Calculated properties

We ran RPBE on the Σ11 (77-1)/(-5-57) ATGB (tilt axis [1-10]) in fcc-Ag (remark: the same calculation in r2SCAN missed its lab check; a lower structure may exist; may depend on the cell's size) and found that its grain boundary energy per unit area is 0.346 J/m^2.
When polar orthorhombic (Pca2_1) ZrO2, Ce on 12.5% of cation sites, dopants filling adjacent cation planes in turn, planes normal to the polar phase's c axis (stress-free, Zr28Ce4O64 cell, uniform polarization reversal with the polar and spacer layers swapping roles) is calculated with r2SCAN+rVV10 (remark: not checked against measurements), the polarization switching barrier is 16.9 meV per formula unit, the ΔE(reversed − initial), same dopant site occupancy is 0.0 meV per formula unit and the half the switched polarization along c is 46.9 μC/cm².
We ran DFT-HSE06 on interstitial Ir in alpha-Al2O3 in R-3c (net spin 0 μB at charge +3 and 1 μB at charge +2, in a metastable form at charge +2) (remark: the same atoms are lower as another defect) and found that its generalized coordinate change ΔQ, charge states +3/+2 is 2.03 amu^½ Å and its ΔR_max between charge states +3 and +2 is 0.24 angstrom.
We ran transition-state theory on RPBE with r2SCAN+rVV10's prefactor on one Cu atom adsorbed on two Ru monolayers grown pseudomorphically on Ir(111) (remark: not checked against measurements; the added element's arrangement is assumed) and found that its Γ_hop per path in the easiest direction at 25 °C is 5.1e+10 s⁻¹.
We ran DFT-HSE06 on N substituting for O in monoclinic Ga2O3 (charge 0, spin 1/2, on the O site with 3 Ga at a mean 1.87 Å, about Cs symmetry, nucleus: O with 3 Ga at 1.85 to 1.96 Å, 2.68 Å from the atom with the most spin) and found that its isotropic ¹⁷O HFCC is -19.9 MHz, its ¹⁷O dipolar hyperfine coupling T (A∥ = a_iso + 2T) is -8.89 MHz, its oxygen-17 quadrupole coupling constant (QCC) is 5.67 MHz, its electric field gradient asymmetry parameter is 0.05, its Voronoi spin population of the atom is 0.050 electrons and its s-orbital spin population in the atom's PAW sphere is 0.003 electrons.
We ran r2SCAN+rVV10 with PBEsol's Born charges and ε∞ on perovskite CaGeO3 (stress-free, space group Pnma, pseudocubic axes a ≤ b ≤ c, single domain at 0 K and fixed strain) and found that its lowest principal static dielectric constant is 16.8, its middle eigenvalue of the static dielectric tensor is 17.8 and its static dielectric constant εs (largest principal component) is 18.6.
We ran DFT-r2SCAN on an In atom (bonded to 5 O; 3.50 Å from the defect) at interstitial H (charge -1; as H on metal; nearest metals In at 1.9 Å, In at 2.0 Å, In at 2.2 Å, In at 3.2 Å and Zn at 3.3 Å) in amorphous In-Zn-O with In:Zn = 5:1 (remark: such values missed their lab check, which had only other elements; a learned potential made the glass; usually not the lowest form at this charge) and found that its ¹¹⁵In C_Q is -319 MHz and its quadrupolar asymmetry parameter ηQ is 0.73.
We ran HISS on a dangling bond on an As atom back-bonded to one As, one Ga and one In, near the interface between Al2O3 and In0.5Ga0.5As(001) terminated by As (1.3 Å into the In0.5Ga0.5As from interface 1, the upper As-terminated (001) face of In0.5Ga0.5As against Al2O3, total charge 0, reaction: As-H + HF → As-F + H2) (remark: one path at one site in one model; an end point may not be fully relaxed; more than one step, with one saddle converged; the path dips below its start; not checked against measurements) and found that its forward barrier height is 1.62 eV.
When the sublimation Zn2(C8H18NO)2(Et)2(s) → Zn2(C8H18NO)2(Et)2(g) (C8H18NO has SMILES CC(CN(C)C)C(C)(C)[O-]) (molecular crystal, space group P21/c, 2 formula units per primitive cell) is calculated with rev-vdW-DF2 (remark: this method missed its lab check on differences between like compounds; this functional's sublimation energies depend on the pseudopotentials), the static sublimation energy without vibrational contributions is 139.6 kJ mol⁻¹, the Δ_subH at 298 K is 136.3 kJ mol⁻¹, the intermolecular cohesive energy (molecules fixed in their crystal conformation) is 145.6 kJ mol⁻¹ and the single-molecule energy change on optimisation in vacuo from the solid-state geometry is -6.0 kJ mol⁻¹.
We ran DFT-r2SCAN on a C dangling bond (three Si back bonds) near the interface of SiO2 with the polar faces of 4H-SiC (0.8 Å into the 4H-SiC from interface 2, the C face, (000-1), of 4H-SiC against SiO2, total charge -1, reaction: C-H + H in a bond of the channel → bare C + H2) (remark: one path at one site in one model; the bonds that change differ from those named; an end point may not be fully relaxed; a higher saddle may be missing; more than one step, with one saddle converged; the path dips below its end; the reactants have a lower arrangement; only H's modes are counted, with one too many at the saddle; the same calculation in HSE06 missed its lab check) and found that its ΔZPE of the forward barrier for H is 0.010 eV, its change in forward barrier height due to zero-point energy, deuterated is 0.007 eV, its zero-point vibrational energy correction to the reverse activation barrier, ordinary hydrogen (¹H) is 0.259 eV, its zero-point energy correction to the reverse barrier for deuterium is 0.183 eV, its zero-point energy correction to the reaction energy, with hydrogen is -0.249 eV and its reaction ZPE change, products minus reactants, with D is -0.176 eV.
We ran r2SCAN+rVV10 on an N atom (in C2H6N; bonded to 2 C, and to Si of the surface) of reacted Sn(NMe2)4 (split into C6H18N3Sn (on Ge) and C2H6N (on Si)) on H/Si0.5Ge0.5(100)-(2×1) with two H per dimer, one on each atom (coverage 0.82 per nm²) (remark: one random arrangement of the alloy; other products may be lower) and found that its distance from N to its nearest bonded C neighbour is 1.45 angstrom, its length of the longest nitrogen–carbon bond is 1.46 angstrom, its nitrogen–silicon bond distance to the surface is 1.73 angstrom and its height h above the top non-H atom of the adsorbate-free slab is 1.6 angstrom.
When a Cl interstitial defect in Al8Mo3 in C2/m (cell with β = 101°) is calculated with DFT-r2SCAN, the relaxation volume in a 220-site supercell is 24.7 Å3 and the distance from the point-defect atom to the closest molybdenum atom is 2.24 angstrom.
When O-site N in amorphous Ga-Zn mixed oxide ([Ga]:[Zn] = 1:2) (at an O site originally bonded to Zn at 1.96 Å, Zn at 1.97 Å, Zn at 1.99 Å, Zn at 2.00 Å, Fermi level at the conduction band minimum, against ½N2 and ½O2) is calculated with DD-PBE0 (remark: a learned potential made the glass; not checked against measurements, and a related check on crystals missed; a single hole may be bound too weakly; one site in one model), the charged-state formation energy (q = 0) is 4.79 eV.
We ran r2SCAN + T-matrix and Boltzmann transport on Ti substituting for Mg in rock-salt MgO (charge +2, no free-carrier scattering, 1e20 defects/cm³) (remark: this method missed its lab check on dopants that give free carriers) and found that its LTC at room temperature with the defect modelled solely by its mass difference ΔM is 48.3 W/m-K.
We ran rev-vdW-DF2 on CCN(ads) → CN(ads) + C(ads) on Si-terminated NiSi2(111) (remark: not checked against measurements) and found that its reaction energy for separately adsorbed reactants and products is 1.17 eV.
When C2H6 adsorbed on bare InP(110) (coverage 0.68 per nm², intact) is calculated with r2SCAN+rVV10, the net Bader charge of the adsorbate is -0.01 e and the adsorption-induced change in vacuum level, ΔE_vac is -0.17 eV.